First-principles data

AlSc3O6 (space group R-3, No. 148), Sc 2p3/2 core level | HSE06 hybrid DFT | binding energy below the valence band edge: 397.59 eV
FeCu4Ge2S7 (space group C2, No. 5), Ge 3d core level, reference: germanium, in space group 227 | r2SCAN meta-GGA | binding energy below the valence band edge: 30.39 eV | ΔBE: 1.03 eV | initial-state shift: 1.05 eV | final-state contribution to the CLS: -0.02 eV
SnMg2GeP4 (space group I-4, No. 82), Mg 2p core level, reference: magnesium, in space group 194 | r2SCAN meta-GGA | binding energy below the valence band edge: 49.05 eV | ΔBE: -0.45 eV | initial-state shift: -1.38 eV | final-state contribution to the CLS: 0.92 eV
Sr2Zn2Sb3 (space group C2/m), Sr 3d core level, reference: strontium, in space group 225 | r2SCAN meta-GGA | binding energy below the valence band edge: 133.83 eV | ΔBE: -0.37 eV | initial-state shift: -0.83 eV | final-state contribution to the CLS: 0.46 eV
mullite-type Ga4Bi2O9, O 1s core level, reference: IrO2, in space group 136 | r2SCAN meta-GGA | binding energy below the valence band edge: 528.22 eV | ΔBE: -1.78 eV | initial-state shift: -3.30 eV | final-state contribution to the CLS: 1.52 eV
trirutile copper(II) tantalate, O 1s core level, reference: IrO2, in space group 136 | r2SCAN meta-GGA | binding energy below the valence band edge: 528.90 eV | ΔBE: -1.10 eV | initial-state shift: -2.27 eV | final-state contribution to the CLS: 1.16 eV
perovskite strontium stannate (space group Pnma, No. 62), Sn 3d core level, reference: white tin, in space group 141 | r2SCAN meta-GGA | binding energy below the valence band edge: 484.26 eV | ΔBE: -0.64 eV | initial-state shift: -2.41 eV | final-state contribution to the CLS: 1.77 eV
AlAgSi2O6 (space group C2/c, No. 15), Al 2p core level, reference: aluminium, in space group 225 | r2SCAN meta-GGA | binding energy below the valence band edge: 72.99 eV | ΔBE: 0.29 eV | initial-state shift: -2.52 eV | final-state contribution to the CLS: 2.81 eV
ordered W0.5Mo0.5S2 (space group Amm2, No. 38), S 2p3/2 core level | HSE06 hybrid DFT | binding energy below the valence band edge: 161.77 eV
wolframite-type magnesium tungsten oxide, O 1s core level | HSE06 hybrid DFT | binding energy below the valence band edge: 526.62 eV
C14H18Ag2I4N2 (space group P-1), Ag 3d5/2 core level | HSE06 hybrid DFT | binding energy below the valence band edge: 364.82 eV
Ba2InNbO6 (space group Fm-3m), Nb 3d core level, reference: niobium, in space group 229 | r2SCAN meta-GGA | binding energy below the valence band edge: 204.71 eV | ΔBE: 2.41 eV | initial-state shift: 0.59 eV | final-state contribution to the CLS: 1.82 eV
Zn4CdTe4Se (space group Imm2, No. 44), Cd 3d5/2 core level | HSE06 hybrid DFT | binding energy below the valence band edge: 402.26 eV
brannerite-type ZnV2O6 (space group C2/m), Zn 2p core level, reference: zinc, in space group 194 | r2SCAN meta-GGA | binding energy below the valence band edge: 1019.53 eV | ΔBE: -2.27 eV | initial-state shift: -4.08 eV | final-state contribution to the CLS: 1.81 eV
Nb6Mg3O11 (space group P-3m1, No. 164), Mg 2p3/2 core level | HSE06 hybrid DFT | binding energy below the valence band edge: 49.91 eV
double perovskite tricalcium tungstate, Ca 2p core level, reference: calcium, in space group 225 | r2SCAN meta-GGA | binding energy below the valence band edge: 343.74 eV | ΔBE: -2.46 eV | initial-state shift: -4.96 eV | final-state contribution to the CLS: 2.50 eV
monoclinic gallia, O 1s core level, reference: IrO2, in space group 136 | r2SCAN meta-GGA | binding energy below the valence band edge: 528.65 eV | ΔBE: -1.35 eV | initial-state shift: -3.24 eV | final-state contribution to the CLS: 1.89 eV
Ba3In2O6 (space group I4/mmm), Ba 3d core level, reference: barium, in space group 229 | r2SCAN meta-GGA | binding energy below the valence band edge: 778.26 eV | ΔBE: -2.24 eV | initial-state shift: -4.01 eV | final-state contribution to the CLS: 1.78 eV
Zn2SiO5 (space group Imm2, No. 44), O 1s core level | HSE06 hybrid DFT | binding energy below the valence band edge: 529.03 eV
luzonite-type In0.25Ga0.75P, P 2p3/2 core level | HSE06 hybrid DFT | binding energy below the valence band edge: 127.91 eV
Ni4CaO8 (space group R-3m, No. 166), O 1s core level | r2SCAN+U | binding energy below the valence band edge: 528.86 eV
RbMn(CN)3 (space group P21/c), C 1s core level | HSE06 hybrid DFT | binding energy below the valence band edge: 283.55 eV
ordered MoSe0.5S1.5 (space group P3m1, No. 156), Mo 3d5/2 core level | HSE06 hybrid DFT | binding energy below the valence band edge: 227.62 eV
LiNbO2 (space group P63/mmc), Nb 3d5/2 core level | HSE06 hybrid DFT | binding energy below the valence band edge: 203.48 eV
alpha-Bi2O5Se (space group Aem2, No. 39), O 1s core level, reference: IrO2, in space group 136 | r2SCAN meta-GGA | binding energy below the valence band edge: 528.53 eV | ΔBE: -1.47 eV | initial-state shift: -2.64 eV | final-state contribution to the CLS: 1.17 eV
TiZr3Ba4O12 (space group P4/mmm, No. 123), O 1s core level | HSE06 hybrid DFT | binding energy below the valence band edge: 526.18 eV
Cu3VSe4 (space group P-43m), Cu 2p3/2 core level | HSE06 hybrid DFT | binding energy below the valence band edge: 929.93 eV
gamma-C2S, O 1s core level | HSE06 hybrid DFT | binding energy below the valence band edge: 526.86 eV
MoMg3N4 (space group Pmn21, No. 31), Mg 2p core level, reference: magnesium, in space group 194 | r2SCAN meta-GGA | binding energy below the valence band edge: 47.84 eV | ΔBE: -1.66 eV | initial-state shift: -3.21 eV | final-state contribution to the CLS: 1.56 eV
β-chromium(III) arsenate, O 1s core level | HSE06 hybrid DFT | binding energy below the valence band edge: 527.97 eV
Y2BaS4 (space group Pnma, No. 62), Ba 3d core level, reference: barium, in space group 229 | r2SCAN meta-GGA | binding energy below the valence band edge: 779.03 eV | ΔBE: -1.47 eV | initial-state shift: -2.90 eV | final-state contribution to the CLS: 1.43 eV
yttrium scandate (space group Ibca, No. 73), Sc 2p3/2 core level | HSE06 hybrid DFT | binding energy below the valence band edge: 397.98 eV